Relaxed structures from a DFT study of RuO4 adsorbed on bare Ti(0001)

They can include metastable forms and reference structures, such as a clean host or a free molecule. Learned potentials proposed many of the starting structures, and made any amorphous part.

A slab (O4RuTi64, net moment 8.7 μB), relaxed in r2SCAN+rVV10 with the first 32 atoms held:
69
Lattice="11.7103 0 0 -5.8552 10.1414 0 0 0 24" pbc="T T F"
Ti 0 1.69 5
Ti 2.928 1.69 5
Ti 5.855 1.69 5
Ti 8.783 1.69 5
Ti -1.464 4.226 5
Ti 1.464 4.226 5
Ti 4.391 4.226 5
Ti 7.319 4.226 5
Ti -2.928 6.761 5
Ti 0 6.761 5
Ti 2.928 6.761 5
Ti 5.855 6.761 5
Ti -4.391 9.296 5
Ti -1.464 9.296 5
Ti 1.464 9.296 5
Ti 4.391 9.296 5
Ti 1.464 0.845 7.313
Ti 4.391 0.845 7.313
Ti 7.319 0.845 7.313
Ti 10.246 0.845 7.313
Ti 0 3.381 7.313
Ti 2.928 3.381 7.313
Ti 5.855 3.381 7.313
Ti 8.783 3.381 7.313
Ti -1.464 5.916 7.313
Ti 1.464 5.916 7.313
Ti 4.391 5.916 7.313
Ti 7.319 5.916 7.313
Ti -2.928 8.451 7.313
Ti 0 8.451 7.313
Ti 2.928 8.451 7.313
Ti 5.855 8.451 7.313
Ti 0.042 1.59 9.699
Ti 8.801 1.719 9.71
Ti -1.513 4.23 9.714
Ti 4.383 4.227 9.687
Ti 1.542 4.258 9.716
Ti 7.317 4.256 9.725
Ti 5.813 6.802 9.735
Ti -1.466 9.291 9.663
Ti 2.923 1.695 9.763
Ti 5.936 1.67 9.752
Ti -0.035 6.615 9.841
Ti -2.839 6.727 9.805
Ti 2.81 6.779 9.781
Ti -4.378 9.258 9.751
Ti 4.365 9.297 9.778
Ti 1.467 9.373 9.785
Ti 5.778 3.401 11.842
Ti 4.504 0.787 11.862
Ti 0.111 3.31 11.93
Ti 4.328 5.936 11.887
Ti 7.268 6.021 11.945
Ti -0.03 8.414 11.857
Ti 2.893 8.426 11.941
Ti -2.864 8.502 11.894
Ti 1.488 0.853 12.022
Ti 10.235 0.977 11.976
Ti 2.961 3.364 11.97
Ti 5.841 8.525 11.952
Ti 7.456 0.929 12.12
Ti 8.628 3.489 12.147
Ti 1.387 5.83 12.134
Ti -1.501 5.766 12.33
O 1.635 2.488 12.962
O 8.533 5.266 13.094
O 8.864 1.736 13.235
O 0.012 4.924 13.218
Ru -1.355 3.153 13.623

A slab (O4RuTi64, net moment 9.5 μB), relaxed in rev-vdW-DF2 with the first 32 atoms held:
69
Lattice="11.6682 0 0 -5.8341 10.1049 0 0 0 23.9136" pbc="T T F"
Ti 0 1.684 4.982
Ti 2.917 1.684 4.982
Ti 5.834 1.684 4.982
Ti 8.751 1.684 4.982
Ti -1.459 4.211 4.982
Ti 1.459 4.211 4.982
Ti 4.375 4.211 4.982
Ti 7.293 4.211 4.982
Ti -2.917 6.737 4.982
Ti 0 6.737 4.982
Ti 2.917 6.737 4.982
Ti 5.834 6.737 4.982
Ti -4.375 9.262 4.982
Ti -1.459 9.262 4.982
Ti 1.459 9.262 4.982
Ti 4.375 9.262 4.982
Ti 1.459 0.842 7.287
Ti 4.375 0.842 7.287
Ti 7.293 0.842 7.287
Ti 10.209 0.842 7.287
Ti 0 3.369 7.287
Ti 2.918 3.369 7.287
Ti 5.834 3.369 7.287
Ti 8.751 3.369 7.287
Ti -1.459 5.895 7.287
Ti 1.459 5.895 7.287
Ti 4.375 5.895 7.287
Ti 7.293 5.895 7.287
Ti -2.917 8.421 7.287
Ti 0 8.421 7.287
Ti 2.918 8.421 7.287
Ti 5.834 8.421 7.287
Ti -0.172 1.781 9.58
Ti 3.082 1.779 9.578
Ti 7.293 4.212 9.611
Ti -4.377 9.066 9.58
Ti 5.865 1.583 9.686
Ti 8.715 1.583 9.685
Ti 1.458 4.069 9.726
Ti -1.389 4.288 9.686
Ti 4.303 4.287 9.687
Ti -0.008 6.732 9.673
Ti 2.921 6.73 9.671
Ti -2.815 6.758 9.686
Ti 5.729 6.756 9.685
Ti -1.58 9.332 9.726
Ti 1.455 9.27 9.671
Ti 4.497 9.333 9.727
Ti 1.461 0.844 11.565
Ti 5.821 3.36 11.725
Ti 8.772 3.358 11.725
Ti 7.294 5.918 11.726
Ti 1.462 5.873 11.8
Ti -0.017 8.434 11.801
Ti 2.94 8.434 11.796
Ti 7.295 0.807 11.912
Ti -1.427 5.913 11.912
Ti 4.347 5.915 11.91
Ti 4.371 0.887 12.016
Ti 10.221 0.889 12.015
Ti -0.027 3.342 12.019
Ti 2.953 3.341 12.018
Ti -2.953 8.409 12.019
Ti 5.88 8.408 12.017
O 0.126 1.615 12.98
O 2.797 1.615 12.979
O -4.372 9.406 12.98
Ru 1.462 0.844 14.396
O 1.459 0.844 16.065

A slab (O4RuTi64, net moment 2.4 μB), relaxed in vdW-DF2 with the first 32 atoms held:
69
Lattice="11.8977 0 0 -5.9488 10.3037 0 0 0 24.384" pbc="T T F"
Ti 0 1.717 5.08
Ti 2.975 1.717 5.08
Ti 5.949 1.717 5.08
Ti 8.924 1.717 5.08
Ti -1.487 4.294 5.08
Ti 1.487 4.294 5.08
Ti 4.461 4.294 5.08
Ti 7.436 4.294 5.08
Ti -2.975 6.869 5.08
Ti 0 6.869 5.08
Ti 2.975 6.869 5.08
Ti 5.949 6.869 5.08
Ti -4.461 9.445 5.08
Ti -1.487 9.445 5.08
Ti 1.487 9.445 5.08
Ti 4.461 9.445 5.08
Ti 1.487 0.859 7.43
Ti 4.461 0.859 7.43
Ti 7.436 0.859 7.43
Ti 10.41 0.859 7.43
Ti 0 3.435 7.43
Ti 2.975 3.435 7.43
Ti 5.949 3.435 7.43
Ti 8.924 3.435 7.43
Ti -1.487 6.011 7.43
Ti 1.487 6.011 7.43
Ti 4.461 6.011 7.43
Ti 7.436 6.011 7.43
Ti -2.975 8.586 7.43
Ti 0 8.586 7.43
Ti 2.975 8.586 7.43
Ti 5.949 8.586 7.43
Ti -0.17 1.814 9.759
Ti 3.14 1.813 9.758
Ti 7.436 4.294 9.788
Ti -4.462 9.249 9.759
Ti 5.98 1.619 9.878
Ti 8.887 1.618 9.877
Ti 1.486 4.151 9.915
Ti -1.42 4.368 9.879
Ti 4.391 4.368 9.879
Ti -2.876 6.89 9.879
Ti -0.01 6.864 9.867
Ti 2.978 6.863 9.865
Ti 5.845 6.888 9.877
Ti -1.61 9.514 9.915
Ti 1.484 9.452 9.865
Ti 4.582 9.514 9.917
Ti 1.488 0.859 11.777
Ti 5.949 3.433 11.956
Ti 8.925 3.431 11.956
Ti 1.487 5.984 12.04
Ti 7.435 6.014 11.957
Ti -0.023 8.6 12.041
Ti 2.999 8.6 12.037
Ti 7.437 0.824 12.15
Ti -1.46 6.026 12.149
Ti 4.433 6.029 12.148
Ti 4.471 0.894 12.254
Ti 10.403 0.897 12.253
Ti -0.031 3.426 12.257
Ti 3.009 3.425 12.256
Ti -2.997 8.564 12.257
Ti 5.978 8.561 12.255
O 0.106 1.657 13.202
O 2.87 1.657 13.201
O -4.46 9.566 13.202
Ru 1.487 0.858 14.7
O 1.479 0.856 16.399

A slab (O4RuTi64, net moment 9.5 μB), relaxed in rev-vdW-DF2 with the first 32 atoms held:
69
Lattice="11.6682 0 0 -5.8341 10.1049 0 0 0 23.9136" pbc="T T F"
Ti 0 1.684 4.982
Ti 2.917 1.684 4.982
Ti 5.834 1.684 4.982
Ti 8.751 1.684 4.982
Ti -1.459 4.211 4.982
Ti 1.459 4.211 4.982
Ti 4.375 4.211 4.982
Ti 7.293 4.211 4.982
Ti -2.917 6.737 4.982
Ti 0 6.737 4.982
Ti 2.917 6.737 4.982
Ti 5.834 6.737 4.982
Ti -4.375 9.262 4.982
Ti -1.459 9.262 4.982
Ti 1.459 9.262 4.982
Ti 4.375 9.262 4.982
Ti 1.459 0.842 7.287
Ti 4.375 0.842 7.287
Ti 7.293 0.842 7.287
Ti 10.209 0.842 7.287
Ti 0 3.369 7.287
Ti 2.918 3.369 7.287
Ti 5.834 3.369 7.287
Ti 8.751 3.369 7.287
Ti -1.459 5.895 7.287
Ti 1.459 5.895 7.287
Ti 4.375 5.895 7.287
Ti 7.293 5.895 7.287
Ti -2.917 8.421 7.287
Ti 0 8.421 7.287
Ti 2.918 8.421 7.287
Ti 5.834 8.421 7.287
Ti -2.936 6.607 9.57
Ti -0.059 6.692 9.614
Ti 4.339 9.186 9.599
Ti -4.55 9.326 9.614
Ti -1.426 9.313 9.557
Ti 1.547 9.29 9.63
Ti 8.742 1.749 9.677
Ti 0.11 1.751 9.657
Ti -1.46 4.202 9.693
Ti 4.42 4.168 9.709
Ti 7.235 4.162 9.72
Ti 1.435 4.293 9.705
Ti 2.776 6.719 9.714
Ti 5.851 6.786 9.658
Ti 2.928 1.567 9.763
Ti 5.801 1.641 9.784
Ti -3.015 8.419 11.606
Ti 10.295 0.81 11.702
Ti 0.011 3.336 11.841
Ti 4.338 5.913 11.778
Ti 7.264 5.937 11.803
Ti 3 8.416 11.846
Ti 0.068 8.472 11.761
Ti 7.397 0.862 11.941
Ti 2.91 3.372 11.883
Ti -1.493 6.026 11.913
Ti 5.738 8.426 11.872
Ti 1.452 0.734 12.013
Ti 8.744 3.43 11.956
Ti 5.83 3.291 12.146
Ti 1.334 5.973 12.102
Ti 4.331 0.783 12.178
O 4.276 2.535 12.983
O 7.391 2.507 12.96
O -2.959 9.885 13.044
O -0.085 6.816 13.135
Ru -1.532 8.321 13.411

A slab (O4RuTi64, net moment 2.6 μB), relaxed in vdW-DF2 with the first 32 atoms held:
69
Lattice="11.8977 0 0 -5.9488 10.3037 0 0 0 24.384" pbc="T T F"
Ti 0 1.717 5.08
Ti 2.975 1.717 5.08
Ti 5.949 1.717 5.08
Ti 8.924 1.717 5.08
Ti -1.487 4.294 5.08
Ti 1.487 4.294 5.08
Ti 4.461 4.294 5.08
Ti 7.436 4.294 5.08
Ti -2.975 6.869 5.08
Ti 0 6.869 5.08
Ti 2.975 6.869 5.08
Ti 5.949 6.869 5.08
Ti -4.461 9.445 5.08
Ti -1.487 9.445 5.08
Ti 1.487 9.445 5.08
Ti 4.461 9.445 5.08
Ti 1.487 0.859 7.43
Ti 4.461 0.859 7.43
Ti 7.436 0.859 7.43
Ti 10.41 0.859 7.43
Ti 0 3.435 7.43
Ti 2.975 3.435 7.43
Ti 5.949 3.435 7.43
Ti 8.924 3.435 7.43
Ti -1.487 6.011 7.43
Ti 1.487 6.011 7.43
Ti 4.461 6.011 7.43
Ti 7.436 6.011 7.43
Ti -2.975 8.586 7.43
Ti 0 8.586 7.43
Ti 2.975 8.586 7.43
Ti 5.949 8.586 7.43
Ti 0.101 1.771 9.84
Ti -2.993 6.745 9.77
Ti -0.056 6.83 9.797
Ti 5.954 6.912 9.843
Ti 4.429 9.384 9.785
Ti -4.614 9.502 9.807
Ti -1.462 9.495 9.765
Ti 1.56 9.468 9.82
Ti 8.918 1.77 9.866
Ti 7.385 4.24 9.905
Ti -1.486 4.285 9.88
Ti 4.51 4.256 9.9
Ti 1.46 4.374 9.891
Ti 2.841 6.85 9.903
Ti 2.98 1.614 9.96
Ti 5.912 1.677 9.972
Ti 10.499 0.823 11.945
Ti -3.063 8.568 11.877
Ti 4.425 6.032 12.022
Ti 7.404 6.041 12.028
Ti 0.064 8.648 12.02
Ti 0.016 3.381 12.065
Ti 2.967 3.463 12.124
Ti 3.057 8.594 12.065
Ti 5.856 8.589 12.084
Ti 1.463 0.747 12.245
Ti 7.539 0.872 12.17
Ti 8.928 3.493 12.188
Ti -1.531 6.102 12.152
Ti 1.412 6.071 12.326
Ti 4.406 0.813 12.436
Ti 5.953 3.365 12.398
O 4.365 2.601 13.23
O 7.543 2.556 13.199
O -0.067 6.888 13.349
O -3.024 10.106 13.291
Ru -1.545 8.461 13.723
